DFT results

## Ti3SiN2 (space group P6_3/mmc, hexagonal)
r²SCAN+DMFT at 600 K with a fixed double counting, paramagnetic results
calculated paramagnetic-phase band gap from dynamical mean-field theory: 0.0 eV
DMFT mass enhancement: 1.15
Sommerfeld coefficient γ per formula unit from DMFT: 6.3 mJ/(mol K²)
highest DMFT-calculated instantaneous local moment along the quantization axis: 1.55 μB
largest long-time local moment (z component, paramagnetic DMFT): 0.08 μB

## BiPt2Sc5 (space group C2/c, monoclinic)
DFT (r2SCAN) results
elastic shear modulus: 32 GPa
Young's modulus E: 86 GPa

## Mo3O5 (space group C2/c, monoclinic)
r²SCAN+U results
max. atomic moment: 1.62 μB
magnetization: 0.00 T
absolute value of the spin polarization at E_F: 0.00 %
FM stabilisation energy against the most favourable competing order: -251 meV per magnetic atom

## Co2PtCu2 (space group P4/mmm)
DFT (r2SCAN) results
remark: the magnetic order is undecided
net magnetic moment μ: 0.8 μB/atom